Cu<sub>5</sub>Hg [P3m1]
functional: PET-OMAD-S (machine-learned potential)
elastic stiffness constant C<sub>44</sub>: 33.76 GPa
Hill-averaged Poisson ratio: 0.383
longitudinal acoustic velocity (polycrystalline average): 4.035 km/s
transverse elastic wave velocity in the polycrystal: 1.758 km/s
θ<sub>D</sub>^el: 250.2 K